rev-vdW-DF2 run on CCHCHCHCCHO(ads) on Ir(211) finished: minimum bond length from adsorbed-species carbon to surface iridium = 2.03 Å, minimum bond length from adsorbed-species oxygen to surface iridium = 2.12 Å, longest C–C bond in the adsorbed species = 1.51 Å, C-O bond length of the adsorbed species = 1.28 Å